{"formula": "cubic radium niobium oxide (RaNbO₃)", "sg": "Pm-3m, cubic", "xc": "r²SCAN", "crystal density [g/cm³]": 8.56, "energy above the lowest-energy combination of other phases [meV per atom]": -14, "cohesive energy [eV atom⁻¹]": 6.30, "density of states at the Fermi level [per eV per atom]": 0.26}
{"formula": "triclinic potassium barium niobium sulfide (KBa₄Nb₃S₁₂)", "sg": "P-1, triclinic", "xc": "r2SCAN+rVV10", "crystal density [g/cm³]": 3.36, "energy above the lowest-energy combination of other phases [meV per atom]": 24}
{"formula": "monoclinic Na₃Sc(BO₃)₂", "sg": "P2₁/c, monoclinic", "xc": "r²SCAN", "crystal density [g/cm³]": 2.91, "cohesive energy [eV atom⁻¹]": 5.73}
{"formula": "YIrP", "sg": "P-6m2", "xc": "r²SCAN", "crystal density [g/cm³]": 9.16, "energy above the lowest-energy combination of other phases [meV per atom]": 68, "cohesive energy [eV atom⁻¹]": 6.17, "density of states at the Fermi level [per eV per atom]": 0.64}
{"formula": "rhombohedral cesium cadmium arsenide (Cs₂Cd₆As₅)", "sg": "R-3m, rhombohedral", "xc": "r²SCAN", "crystal density [g/cm³]": 5.73, "cohesive energy [eV atom⁻¹]": 2.05, "density of states at the Fermi level [per eV per atom]": 0.339}
{"formula": "monoclinic MoO₃·2H₂O", "sg": "P2₁, monoclinic", "xc": "r2SCAN+rVV10", "crystal density [g/cm³]": 3.20, "energy above the lowest-energy combination of other phases [meV per atom]": 10, "cohesive energy [eV atom⁻¹]": 4.43, "experiment": "MoO3(H2O)2 (P21/c): density = 3.12 g/cm³"}
{"formula": "orthorhombic magnesium aluminum silicide (MgAlSi)", "sg": "Cmcm, orthorhombic", "xc": "r²SCAN", "crystal density [g/cm³]": 2.45, "energy above the lowest-energy combination of other phases [meV per atom]": 149, "cohesive energy [eV atom⁻¹]": 3.28, "density of states at the Fermi level [per eV per atom]": 0.37}
{"formula": "rhombohedral BaCaNH", "sg": "R-3m, rhombohedral", "xc": "r2SCAN+rVV10", "crystal density [g/cm³]": 4.24, "cohesive energy [eV atom⁻¹]": 3.72}
{"formula": "tetragonal TlPO₃ (thallium(I) metaphosphate)", "sg": "P-42₁c, tetragonal", "xc": "r2SCAN+rVV10", "crystal density [g/cm³]": 6.06, "energy above the lowest-energy combination of other phases [meV per atom]": -98, "cohesive energy [eV atom⁻¹]": 4.90}
{"formula": "half-Heusler ScAuSn", "sg": "F-43m, cubic", "xc": "r²SCAN", "crystal density [g/cm³]": 8.87, "cohesive energy [eV atom⁻¹]": 4.42}
{"formula": "monoclinic mercury platinum sulfide (HgPtS₂)", "sg": "P2₁/c, monoclinic", "xc": "r2SCAN+rVV10", "crystal density [g/cm³]": 9.28, "cohesive energy [eV atom⁻¹]": 3.62}
{"formula": "monoclinic Sb₂SiS₃F₄", "sg": "C2, monoclinic", "xc": "r2SCAN+rVV10", "crystal density [g/cm³]": 2.96, "energy above the lowest-energy combination of other phases [meV per atom]": 63, "cohesive energy [eV atom⁻¹]": 4.12}